Q: What does r2SCAN+SOC give for holes in triclinic triarsenic acid (space group P-1) (remark: The holes are so heavy that they may hop rather than move in bands, which the calculation assumes)?
A: The Seebeck coefficient at 300 K and a carrier concentration of 1e+18 cm⁻³ is 762 μV/K, the Seebeck coefficient at 300 K and a carrier concentration of 1e+19 cm⁻³ is 564 μV/K, the Seebeck coefficient at 300 K and a carrier concentration of 1e+20 cm⁻³ is 366 μV/K and the Seebeck coefficient at 300 K and a carrier concentration of 1e+21 cm⁻³ is 170 μV/K.

Task: estimate the HSE06+SOC result for holes in Sr2InTaO6 (space group Fm-3m).
Answer: Seebeck coefficient at 300 K and a carrier concentration of 1e+18 cm⁻³ 732 μV/K, Seebeck coefficient at 300 K and a carrier concentration of 1e+19 cm⁻³ 534 μV/K, Seebeck coefficient at 300 K and a carrier concentration of 1e+20 cm⁻³ 338 μV/K and Seebeck coefficient at 300 K and a carrier concentration of 1e+21 cm⁻³ 161 μV/K

Q: What does r2SCAN+SOC give for electrons in Hg2P2O7·2H2O (space group P-1)?
A: The Seebeck coefficient at 300 K and a carrier concentration of 1e+18 cm⁻³ is -408 μV/K, the Seebeck coefficient at 300 K and a carrier concentration of 1e+19 cm⁻³ is -217 μV/K and the Seebeck coefficient at 300 K and a carrier concentration of 1e+20 cm⁻³ is -71 μV/K.

Q: What does HSE06+SOC give for holes in AgGaOS (space group P21/c)?
A: The Seebeck coefficient at 300 K and a carrier concentration of 1e+18 cm⁻³ is 709 μV/K, the Seebeck coefficient at 300 K and a carrier concentration of 1e+19 cm⁻³ is 511 μV/K, the Seebeck coefficient at 300 K and a carrier concentration of 1e+20 cm⁻³ is 314 μV/K and the Seebeck coefficient at 300 K and a carrier concentration of 1e+21 cm⁻³ is 129 μV/K.

Q: What does r2SCAN+SOC give for electron carriers in lacroixite (NaAlPO4F)?
A: The Seebeck coefficient at 300 K and a carrier concentration of 1e+18 cm⁻³ is -399 μV/K, the Seebeck coefficient at 300 K and a carrier concentration of 1e+19 cm⁻³ is -209 μV/K and the Seebeck coefficient at 300 K and a carrier concentration of 1e+20 cm⁻³ is -66 μV/K.

Task: estimate the r2SCAN+SOC result for electrons in TmMoO4Cl (space group C2/m).
Answer: Seebeck coefficient at 300 K and a carrier concentration of 1e+18 cm⁻³ -547 μV/K, Seebeck coefficient at 300 K and a carrier concentration of 1e+19 cm⁻³ -350 μV/K, Seebeck coefficient at 300 K and a carrier concentration of 1e+20 cm⁻³ -165 μV/K and Seebeck coefficient at 300 K and a carrier concentration of 1e+21 cm⁻³ -43 μV/K

Task: estimate the HSE06+SOC result for holes in Rb2PtC2 (space group P-3m1).
Answer: Seebeck coefficient at 300 K and a carrier concentration of 1e+18 cm⁻³ 691 μV/K, Seebeck coefficient at 300 K and a carrier concentration of 1e+19 cm⁻³ 492 μV/K, Seebeck coefficient at 300 K and a carrier concentration of 1e+20 cm⁻³ 292 μV/K and Seebeck coefficient at 300 K and a carrier concentration of 1e+21 cm⁻³ 81 μV/K

Q: What does HSE06+SOC give for electron carriers in tetragonal ordered Ga0.5Al0.5P (space group P-4m2)?
A: The Seebeck coefficient at 300 K and a carrier concentration of 1e+18 cm⁻³ is -502 μV/K, the Seebeck coefficient at 300 K and a carrier concentration of 1e+19 cm⁻³ is -307 μV/K, the Seebeck coefficient at 300 K and a carrier concentration of 1e+20 cm⁻³ is -134 μV/K and the Seebeck coefficient at 300 K and a carrier concentration of 1e+21 cm⁻³ is -40 μV/K.

Task: estimate the HSE06+SOC result for electron carriers in orthorhombic PtK2Te2 (space group Immm).
Answer: Seebeck coefficient at 300 K and a carrier concentration of 1e+18 cm⁻³ -575 μV/K, Seebeck coefficient at 300 K and a carrier concentration of 1e+19 cm⁻³ -377 μV/K, Seebeck coefficient at 300 K and a carrier concentration of 1e+20 cm⁻³ -183 μV/K and Seebeck coefficient at 300 K and a carrier concentration of 1e+21 cm⁻³ -34 μV/K

Q: What does r2SCAN+SOC give for electrons in r-BN (space group R3m)?
A: The Seebeck coefficient at 300 K and a carrier concentration of 1e+18 cm⁻³ is -556 μV/K, the Seebeck coefficient at 300 K and a carrier concentration of 1e+19 cm⁻³ is -359 μV/K, the Seebeck coefficient at 300 K and a carrier concentration of 1e+20 cm⁻³ is -174 μV/K and the Seebeck coefficient at 300 K and a carrier concentration of 1e+21 cm⁻³ is -51 μV/K.

Task: estimate the HSE06+SOC result for electron carriers in monoclinic rubidium pentahydrogen diphosphate (space group C2/c).
Answer: Seebeck coefficient at 300 K and a carrier concentration of 1e+18 cm⁻³ -407 μV/K, Seebeck coefficient at 300 K and a carrier concentration of 1e+19 cm⁻³ -216 μV/K and Seebeck coefficient at 300 K and a carrier concentration of 1e+20 cm⁻³ -70 μV/K

Task: estimate the HSE06+SOC result for electron carriers in tetragonal MgNaSb (space group P4/nmm).
Answer: Seebeck coefficient at 300 K and a carrier concentration of 1e+18 cm⁻³ -497 μV/K, Seebeck coefficient at 300 K and a carrier concentration of 1e+19 cm⁻³ -301 μV/K, Seebeck coefficient at 300 K and a carrier concentration of 1e+20 cm⁻³ -127 μV/K and Seebeck coefficient at 300 K and a carrier concentration of 1e+21 cm⁻³ -35 μV/K